{"formula": "H-terminated Si(100)-(2×1) (initially one H per dimer atom) with 1.7 H atoms per nm² replaced by Br", "case": "recoil ejection of Br from the surface, 1.18 nm² slab at 0 K, outermost Br with 1 bond to substrate Si, launched at 4.947 eV along the outward normal, single run", "xc": "r²SCAN molecular dynamics", "restoring force on the bromine atom at t = 16.19 fs [eV/Å]": 2.17, "restoring force on the bromine atom at t = 33.79 fs [eV/Å]": 2.14, "restoring force on the bromine atom at t = 53.59 fs [eV/Å]": 1.88, "restoring force on the bromine atom at t = 77.79 fs [eV/Å]": 1.42, "restoring force on the bromine atom at t = 110.79 fs [eV/Å]": 0.52}
{"formula": "GaAl7N8", "sg": "Cm", "case": "P at the Al position, ordered compound, not a random alloy, Wyckoff site 4b, 4 × N at d_avg = 1.89 Å", "xc": "DD-RSH-CAM", "closest phosphorus–nitrogen distance, charge state +2 [Å]": 1.68, "displacement of P from the lattice site in charge state +2 [Å]": 0.01, "closest phosphorus–nitrogen distance, charge state 0 [Å]": 1.75, "displacement of P from the lattice site in charge state 0 [Å]": 0.09, "closest phosphorus–nitrogen distance, charge state -2 [Å]": 1.81, "displacement of P from the lattice site in charge state -2 [Å]": 0.58}
{"formula": "O-site vacancy at the (100)-plane 180° domain wall in Pca2₁ orthorhombic ZrO2", "case": "DW type: tetragonal pattern conserved with no polar-layer offset, charge: 0, defect position in nonpolar parent cell: (0.25, 0.75, 0.25), site: 3-fold O, DW area per defect: 51 Å²", "xc": "LDA on r²SCAN+rVV10 geometries", "remark": "not checked against measurements; the wall slides freely from some places; the fixed cell favours places midway through a step", "defect binding energy at the domain wall, where positive values favour binding [eV]": 0.140}
{"formula": "amorphous InGaZnO4 of low density (4.75 g/cm³)", "case": "In atom (with a share of the trapped electrons; neighbours O at 2.04, 2.19, 2.32 and 2.40 Å; nearest metal In at 2.90 Å; 5.04 Å from the defect) at an O vacancy holding one H (charge -1; as H on metal; the missing O was bonded to 3 In; nearest metals In at 2.0 Å, In at 2.2 Å, In at 2.3 Å, Ga at 3.2 Å and Zn at 3.6 Å)", "xc": "r²SCAN", "remark": "not checked against measurements; a learned potential made the glass; it may ionize in a larger cell; metals trap two of the electrons, and in HSE06 such forms are almost never as stable as charge +1; without the cell's charged background, about 0.2 eV higher per unit of positive charge; with the core hole its sign may differ", "initial-state ΔBE(In 1s) vs. the In mean in the defect-free film [eV]": -0.26, "defect-induced initial-state shift in the In 1s binding energy of the same atom [eV]": 0.06}
{"formula": "aqueous Ge–H oxidation reaction between CH3C(O)OOH and the GeH(GeH3)(OH)-H cluster model of Ge", "case": "extra explicit H2O: 3, etchant: 1 mol/L, mechanism: one-step oxidation", "xc": "LC-ωPBE-D3(BJ)/SMD//B3LYP-D4", "remark": "this method missed its lab check", "relative Gibbs energy of the pre-reactive complex (25 °C, separated reactants as zero) [kJ/mol]": 18.1, "transition-state free energy at 25 °C referenced to infinitely separated reactants (Ge–O and H–O bonds formed, Ge–H and O–O bonds broken, 2 H transferred) [kJ/mol]": 143.9, "Gibbs free energy of the product complex relative to the separated reactants at 25 °C [kJ/mol]": -366.0}
{"formula": "Er-for-Li substitution at a (11-20)-plane 180° domain wall in the R3c phase of LiNbO3", "case": "Y-wall, charge state +2, defect site (0.25, 0.25, 0.25) in rhombohedral coordinates of the non-polar reference structure, 82 Å² wall area per defect", "xc": "PBEsol on r²SCAN+rVV10 geometries", "remark": "not checked against measurements; uncorrected for its images' field, which can attract the wall", "Ea for the wall step through the defect, easier direction [eV]": 0.102, "Ea for the wall step through the defect, harder direction [eV]": 0.114, "overall DW propagation barrier across the defect site (easier direction) [eV]": 0.193, "overall energy barrier for the domain wall to pass the defect, harder direction [eV]": 0.200}
{"formula": "quartz (silicon dioxide)", "sg": "P3221", "case": "Sc at the Si position, charge +1, spin 1, about C1 symmetry, nucleus: O with 1 Si at 1.67 Å and 1 Sc at 2.18 Å, 2.9 Å from the atom with the most spin", "xc": "r²SCAN on HSE06 geometries", "remark": "a lower, rearranged state exists", "nuclear quadrupole coupling constant of ¹⁷O [MHz]": -11.9, "N↑ − N↓ in the atom's Voronoi cell [electrons]": 0.740}
{"formula": "gaseous ZnH(OH)", "xc": "PBE0-D3(BJ)", "molecular dipole moment [D]": 1.47, "energy of the highest occupied molecular orbital [eV]": -8.30, "calculated HOMO–LUMO gap [eV]": 7.69, "ZPE [kJ/mol]": 50.2, "standard entropy S° at 298 K [J/(mol K)]": 251, "harmonic frequency of the mode with the highest IR intensity [cm^-1]": 683}
{"formula": "amorphous In-Ga mixed oxide with a molar In-to-Ga ratio of 1:1", "case": "In atom (bonded to 4 O at 2.00 to 2.14 Å), quenched, defect-free, sample ID 4", "xc": "HSE06 on r²SCAN geometries", "remark": "such values missed their lab check, which had only other elements; a learned potential made the glass; the sign means little, as η is near 1", "indium-115 quadrupolar coupling C_Q [MHz]": -342}
{"formula": "tantalum mononitride", "sg": "P-6m2", "case": "H at a vacancy trap on the N sublattice", "xc": "r²SCAN", "remark": "not checked against measurements", "log10 of the vacancy-to-host-atom ratio at which half of the hydrogen is trapped at 100 °C": -9.3, "log10 of the vacancy-to-host-atom ratio at which half of the hydrogen is trapped at 400 °C": -5.6, "log10 of the vacancy-to-host-atom ratio at which half of the hydrogen is trapped at 800 °C": -4.0}
{"formula": "Si substituting for one Al atom in the outermost atomic layer of Al-terminated RuAl(100)", "xc": "rev-vdW-DF2", "remark": "this method missed its lab check on pure metals", "substitutional formation energy E_form (Si supplied by solid silicon, Al removed to solid aluminum) [eV]": 0.12, "energy change on moving the impurity to this site from an equivalent site 5.8 Å below the surface [eV]": 0.48}
{"formula": "adsorbate-free Cu2O(111)", "case": "ordered monolayer of the carboxylic acid C13H23F3O2 (R-COOH → RCOO* + H*, R = 12,12,12-trifluorododecyl, H* on a surface anion), coverage 3.23 molecules nm⁻², 1 per surface cell", "xc": "rev-vdW-DF2", "remark": "not checked against measurements; a non-stoichiometric surface may be more stable; protons moved, so the layer isn't quite the equation's product; includes a rearrangement of the surface", "per-molecule reaction energy ΔEr (from the uncoated surface and gaseous reactant, ΔEr < 0 favorable) [eV]": -2.47, "monolayer formation energy per unit area from the uncoated surface and the gas (negative if favourable) [eV/nm²]": -8.0}
{"formula": "amorphous In-Zn mixed oxide with a molar In-to-Zn ratio of 1:2", "case": "O atom (bonded to 2 In and 2 Zn at 1.99 to 2.23 Å) (the higher in coupling of 2 such), quenched, defect-free, sample ID 1", "xc": "HSE06 on r²SCAN geometries", "remark": "such values missed their lab check; a learned potential made the glass", "oxygen-17 quadrupolar coupling C_Q [MHz]": 2.70}
{"formula": "niobium monoarsenide", "sg": "I41md", "case": "self-supporting film (orientation (001), thickness 2.36 nm), 16 atomic layers thick, inequivalent surfaces, Nb termination on top, in-plane current along the less conductive <100> direction at 300 K", "xc": "RPBE on rescaled r²SCAN geometries", "remark": "not checked against measurements", "conductance per unit width in the ballistic limit [G₀/nm]": 6.72, "ballistic conductance per unit area [×10¹⁵ S/m²]": 0.219, "Sharvin conductance per unit area relative to the bulk value": 4.10, "conductivity normalised by its bulk value at the same constant τ": 2.91, "relative contribution of the majority spin channel to the total ballistic conductance [%]": 49}
{"formula": "a-InGaZnO (In:Ga:Zn = 2:1:2)", "case": "O atom (neighbours Zn at 2.00 Å (which has 4 O), In at 2.13 Å (6 O), In at 2.13 Å (6 O), In at 2.61 Å (6 O)), melt-quench model no. 3, without defects, 1 eV smearing, energy calibration from the experimental ZnO peak position", "xc": "r²SCAN with a full core hole", "remark": "not checked against measurements; a learned potential made the glass", "O K-edge σ_abs at peak 1 of 3 [Mb]": 1.16, "σ_abs at O K-edge peak 2 of 3 [Mb]": 0.80, "absolute height of the 3rd of 3 oxygen K-edge absorption peaks [Mb]": 0.71}
{"formula": "*CH2CO → *CH2 + *CO on the Si-terminated (111) facet of CoSi2", "xc": "rev-vdW-DF2", "remark": "not checked against measurements", "reaction energy at infinite separation of the adsorbed species [eV]": -0.13}
{"formula": "the gas-phase dissociative ionization e⁻ + Ni(CO)2(NCMe) → Ni(CO)2⁺ + MeCN + 2 e⁻", "case": "NCMe: acetonitrile", "xc": "r²SCAN-D4//ωB97X-D3(BJ)", "remark": "not checked against measurements; the double hybrid and the other functionals disagree", "thermochemical reaction threshold ΔE(0 K) [eV]": 9.55}
{"formula": "aqueous cleavage of the Si-O bond of SiF2-O in the ring SiF2O(SiH2O)4 (a cluster model of SiO2) by H3PO4", "case": "3 additional explicit water molecules, 1 M etchant, associative mechanism", "xc": "r²SCAN-D4/SMD//B3LYP-D4", "remark": "this method missed its lab check", "ΔG‡(25 °C, largest rise from reactants or any earlier minimum) [kJ/mol]": 46.4, "common logarithm of the transition-state theory (TST) rate per bond per second in 1 molar etchant at 25 °C": 4.7}
{"formula": "gas-phase dissociative electron attachment e⁻ + Ir(EtCp)(C2H4) → Ir(EtCp)⁻ + C2H4", "xc": "ωB97M-V//ωB97X-D3(BJ)", "remark": "not checked against measurements", "thermochemical reaction threshold ΔE(0 K) [eV]": 1.88}
{"formula": "surface step NH3* + I* → NH2* + HI* on the (0001) face of ruthenium", "xc": "optB88-vdW//rev-vdW-DF2", "remark": "the same calculation in rev-vdW-DF2 missed its lab check; only an estimate, as no saddle converged; the top lies below the separated reactants or products", "reaction barrier referenced to the separately adsorbed reactants [eV]": 2.16}
{"formula": "Σ3(110)/(114)[1-10] asymmetric tilt boundary of body-centered cubic molybdenum", "xc": "RPBE", "remark": "not checked against measurements", "work of separation, W_sep [J/m2]": 4.02}
{"formula": "gas-phase dissociative electron attachment e⁻ + B(allyl)Cl2 → BCl2⁻ + allyl", "xc": "ωB97M-V//ωB97X-D3(BJ)", "remark": "not checked against measurements", "thermochemical reaction threshold ΔE(0 K) [eV]": 2.46}
{"formula": "diamond (carbon)", "case": "substitutional F dopant, charge -1, spin 1, about C3v symmetry, nucleus: C with 4 C at 1.48 to 1.56 Å, 1.48 Å from the atom with the most spin, mean of 6 alike", "xc": "PBEsol on HSE06 geometries", "isotropic ¹³C hyperfine coupling constant [MHz]": -7.53, "b(¹³C) (where A∥ = a + 2b) [MHz]": 0.70, "N↑ − N↓ in the atom's Voronoi cell [electrons]": 0.002}
{"formula": "a-InGaZnO (In:Ga:Zn = 2:1:1)", "case": "O atom (bonded to 1 In, 1 Ga and 1 Zn; 2.74 Å from the defect) (the lower in coupling of 2 such) at an O vacancy (charge +2; the missing O was bonded to 1 In and 2 Ga; nearest metals In at 2.0 Å, Ga at 2.6 Å, Ga at 2.7 Å, Zn at 3.1 Å and Zn at 3.3 Å)", "xc": "HSE06 on r²SCAN geometries", "remark": "such values missed their lab check; a learned potential made the glass", "oxygen-17 quadrupolar coupling C_Q [MHz]": 4.86}